DFT results

Within HSE06, SrMg$_{5}$Te$_{6}$ [C2/m] is found to have an enthalpy of formation of -1.10 eV per atom. Cd4Ge4As7P [R3m] was studied in PBEsol, where its enthalpy of formation equals 0.04 eV per atom. Within PBEsol, Co$_{6}$Ni$_{5}$ [P$\bar{1}$] is found to have an enthalpy of formation of 0.00 eV per atom. Hf$_{4}$CN [I4$_{1}$md] was studied in r2SCAN, where its enthalpy of formation equals -1.06 eV per atom. Within r2SCAN, HfZr$_{2}$Ni$_{4}$Ge$_{2}$Si$_{2}$ [Immm] is found to have an enthalpy of formation of -0.83 eV per atom. RhCu$_{4}$Ag$_{4}$ [I4/mmm] was studied in HSE06, where its enthalpy of formation equals 0.12 eV per atom. Within r2SCAN, Sc$_{3}$Au$_{2}$Cu [P4/mmm] is found to have an enthalpy of formation of -0.68 eV per atom. ordered RhAsTe$_{0.5}$Se$_{0.5}$ [P2$_{1}$] was studied in PBEsol, where its enthalpy of formation equals -0.55 eV per atom. InGaSe$_{3}$ [Cmc2$_{1}$] was studied in r2SCAN+D3(BJ), where its enthalpy of formation equals -0.70 eV per atom. La2GaSi5 [Amm2] was studied in PBEsol, where its enthalpy of formation equals -0.51 eV per atom. Within rev-vdW-DF2, Y$_{6}$SiS$_{5}$ [C2/m] (remark: doubtful: it includes the strain energy of another functional's geometry) is found to have an enthalpy of formation of -2.06 eV per atom. LaSO [Cmce] was studied in SevenNet-l3i5 (machine-learned potential), where its enthalpy of formation equals -2.66 eV per atom. Within PET-OMat-S (machine-learned potential), Mn4CuS8 [F-43m] (remark: not the ground state) is found to have an enthalpy of formation of -0.60 eV per atom. Ni$_{3}$PtSi$_{4}$ [Pm] was studied in PBEsol, where its enthalpy of formation equals -0.62 eV per atom. Within HSE06, Hf$_{3}$Zr$_{3}$GeSi$_{2}$ [P$\bar{6}$2m] is found to have an enthalpy of formation of -0.72 eV per atom. Within HSE06, Zr$_{6}$VSb$_{2}$ [P$\bar{6}$2m] is found to have an enthalpy of formation of -0.52 eV per atom.